Computed values

At the PET-MAD-S 1.6 (machine-learned potential) level, Cd2BiAsS6 (P-31m) (P-31m order with 33% unlike pairs) shows an energy relative to the P-31m order with 67% unlike pairs of 17.18 meV/atom.